Simulation summary

The (11-20) surface of WTi2SiC4 in P3m1 (4.8 Å film) was studied in DFT (PBEsol), where its electron affinity equals 3.92 eV.
Within HSE12, CuHfNS in R-3m is found to have a computed band gap of 2.18 eV.
A (10-10)-oriented surface of V₂W in P-3m1 (7.3 Å thick film) was studied in r2SCAN+D3(BJ), where its density of states within about 0.2 eV of the Fermi level equals 1.151 states/eV per atom.
Within r2SCAN+rVV10, substitutional Si on the S site (site 3 of 3) in Ta₂PdS₆ in C2/m (sublattice concentration 1/18) (remark: doubtful: it includes the strain energy of another functional's geometry) is found to have a substitution energy of 2.78 eV.
Within TASK, Nb₅S₂ in P-1 is found to have a density of states within about 0.4 eV of the Fermi level of 0.622 states/eV per atom.
Within PBEsol+DMFT, the (0001) surface of Ni2AuSn2Sb2 in R-3m (8.8 Å film) is found to have a computed band gap of 0.00 eV.
Within HSE06 hybrid DFT, a (110) film of MgSc2Ir (about 9 Å thick (on the ordered crystal's own axes)) is found to have a work function of 3.69 eV.
Within DFT-LDA, La₆ZnIn in I4/mmm is found to have a density of states within about 0.2 eV of the Fermi level of 1.197 states/eV per atom.
A sheet of HfSnS4 in P21/m (1 layer) was studied in DFT (PBEsol), where its ionization energy equals 6.51 eV.
Substitutional I on the At site in francium astatide in Pm-3m (sublattice concentration 1/16) was studied in mBEEF, where its substitution energy equals -0.06 eV.
Within HSE06 hybrid DFT, neutral antisite Hg on the S sublattice (site 1 of 4) in Cd₆HgS₄Se₃ in R3m (42-atom cell, chemical potentials of the pure elements) (remark: doubtful: it includes the strain energy of another functional's geometry) is found to have a defect formation energy of 4.00 eV.
Substitutional Al on the Ge site (next to 2 Ge and 6 Sc) in scandium digermanide in Cmcm (sublattice concentration 1/36) was studied in DFT (PBEsol), where its density of states within about 0.4 eV of the Fermi level equals 0.426 states/eV per atom.
Within r2SCAN+rVV10, a (110)-oriented surface of Ti₂TaNi in P4/mmm (8.4 Å thick film) is found to have a work function of 4.38 eV.
A (100)-oriented surface of Pd₂PtGe₂ in Cmc2₁ (7.6 Å thick film) was studied in HSE06 hybrid DFT (remark: doubtful), where its density of states within about 0.2 eV of the Fermi level equals 0.270 states/eV per atom.
A (10-10)-oriented surface of MgRuAs in P-62m (11.6 Å thick film) was studied in HSE12, where its density of states within about 0.2 eV of the Fermi level equals 0.338 states/eV per atom.
AgHgSCl in Pmma was studied in AM05, where its energy of formation equals -0.30 eV/atom.
Within r2SCAN meta-GGA, the (11-20) surface of Co2PtNiCu4 in P3m1 (3.8 Å film) is found to have a work function of 4.55 eV.
An isolated sheet of W₂Mo₃S₉Se was studied in HSE06 hybrid DFT (remark: doubtful), where its ionization energy equals 6.11 eV.
Neutral antisite Pt on the Ru sublattice (6-fold site) in La₈Ru₃Pt₂ in P-1 (26-atom cell, chemical potentials of the pure elements) was studied in optB88-vdW (remark: doubtful: it includes the strain energy of another functional's geometry), where its defect formation energy equals -1.81 eV.
Within DD-r2SCANH, a neutral O monovacancy (site 2 of 5) in BaUSi₂O₈ in Cmcm (24-atom supercell) is found to have a computed gap between filled and empty levels of 2.452 eV and a net spin moment of the cell of 2 μB.
A (110)-oriented surface of Hf₄MnFe₃ in P4/mmm (8.8 Å thick film) was studied in PET-OMat-S (machine-learned potential), where its surface energy equals 2.07 J/m2.
V substituting for Ca in scheelite-type CaMoO4 in I41/a (1 in 8) was studied in HSE06 hybrid DFT, where its substitution energy equals 3.08 eV.
A neutral N monovacancy (next to 3 Hf and 3 Zr) in Hf₂Zr₂N₃ in P-1 (28-atom supercell) was studied in r2SCAN meta-GGA, where its mean outward shift of the defect site's first shell of neighbours equals 0.031 Å and its largest shift of a host atom equals 0.061 Å.
SrAuSbSe3 in P21/m was studied in HSE06 hybrid DFT, where its density of states within about 0.4 eV of the Fermi level equals 0.066 states/eV per atom.
A (10-10)-oriented surface of MnPtF₆ in R-3 (7.6 Å thick film) was studied in mTASK (remark: not the ground state), where its largest spin moment on one atom equals 4.575 μB.
Within HISS, Sr₆Au₉Ag₃Al₁₀Cd₂ in P1 (intermediate pair configuration) (remark: doubtful: it includes the strain energy of another functional's geometry) is found to have an interaction energy of the pair (negative for attraction) of 0.119 eV.
The (001) surface of CaSn2Bi2 in Cmcm (9.2 Å film) was studied in DFT-LDA, where its density of states within about 0.2 eV of the Fermi level equals 0.473 states/eV per atom.
Within DFT (PBEsol), substitutional Nb on the Al site (site 3 of 3) in WAl₅ in P6₃22 (sublattice concentration 1/30) is found to have a density of states within about 0.4 eV of the Fermi level of 0.266 states/eV per atom.
The (100) surface of HfIr8 in I4/mmm (8.2 Å film) was studied in SevenNet-l3i5 (machine-learned potential), where its surface energy equals 2.35 J/m2.
Within HSE06 hybrid DFT, substitutional C on the O site in cadmium indium oxide in I4₁/amd (sublattice concentration 1/16) is found to have a computed widest gap near the Fermi level of 1.097 eV, a computed gap between filled and empty levels of 1.097 eV, a net spin moment of the cell of 2 μB and a largest spin moment on one atom of 0.730 μB.
Within HSE06 hybrid DFT, a (100)-oriented surface of CaRh₂GeP in I4mm (8.0 Å thick film) (remark: doubtful: it includes the strain energy of another functional's geometry) is found to have a surface energy of 1.37 J/m2.
Within r2SCAN+rVV10, a neutral S-on-Sn antisite in Sn3PtS8 in R-3m (24-atom cell, from the pure elements) (remark: doubtful: it includes the strain energy of another functional's geometry) is found to have a defect formation energy of 3.37 eV.